KNdS2 (space group R-3m, rhombohedral), substitutional N impurity at the S site by HSE06 (remark: 4f levels left out) => (+2/+1) CTL above the VBM 0.99 eV, (+2/+1) CTL below the CBM 2.14 eV, (+1/-1) CTL above the VBM 1.08 eV, (+1/-1) CTL below the CBM 2.04 eV
CaGeSiO5 (space group C2/c, monoclinic), Si vacancy by r²SCAN with HSE06 band edges => (0/-1) CTL above the VBM 2.33 eV, (0/-1) CTL below the CBM 3.39 eV, (-1/-2) CTL above the VBM 2.50 eV, (-1/-2) CTL below the CBM 3.22 eV, (-2/-3) CTL above the VBM 3.08 eV, (-2/-3) CTL below the CBM 2.64 eV
La2Cu2O2TeS (space group P4mm, tetragonal), substitutional Mg impurity at the Cu site by r²SCAN with HSE06 band edges (remark: further charges may be stable) => (+1/-1) CTL above the VBM 1.91 eV, (+1/-1) CTL below the CBM 0.39 eV
anhydrite (CaSO4) (space group Cmcm), Ca vacancy by r²SCAN with HSE06 band edges (remark: further charges may be stable) => (-1/-2) CTL above the VBM 2.62 eV, (-1/-2) CTL below the CBM 5.48 eV
Cu2CdSnTe2S2 (space group Fmm2, orthorhombic), substitutional Er impurity at the Cd site by HSE06 (remark: 4f levels left out) => (+1/0) CTL above the VBM 0.56 eV, (+1/0) CTL below the CBM 0.00 eV
lanthanum fluoride selenide (LaSeF) (space group P63/mmc, hexagonal), F vacancy by HSE06 => (+1/0) CTL above the VBM 2.61 eV, (+1/0) CTL below the CBM 0.02 eV
Bi3In5S12 (space group C2/m), interstitial In by HSE06 => (+3/+1) CTL above the VBM 1.14 eV, (+3/+1) CTL below the CBM 0.95 eV
gallium nitride (GaN), complex of a substitutional C impurity at the Ga site and a substitutional O impurity at the N site by HSE06 => (+2/+1) CTL above the VBM 2.52 eV, (+2/+1) CTL below the CBM 0.68 eV